MACE-MPA-0 (machine-learned potential) gives rhombohedral CoNi2TeO6 (R3, no. 146) (+1.5% shear deformation between [11-20] and [0001]) an energy relative to the unstrained structure of 0.432 meV atom⁻¹ and a shearing stress (τ) of 0.840 GPa.
r²SCAN+SOC gives α-caesium tin iodide (Pm-3m, no. 221) (+1.6% uniaxial deformation along [001]) an energy relative to the unstrained structure of 1.469 meV atom⁻¹ and a σ_uniaxial (tensile > 0) of 0.587 GPa.
PET-OMat-S (machine-learned potential) predicts that trigonal Co2Pd (P-3m1, no. 164) (-0.75% uniaxial deformation along [0001]) has an energy relative to the unstrained structure of 0.645 meV atom⁻¹ and a σ_uniaxial (tensile > 0) of -2.225 GPa.
r2SCAN predicts that tetragonal Ca2CrMoO8 (I-4m2, no. 119) (remark: doubtful) has an enthalpy of formation of -2.61 eV per atom.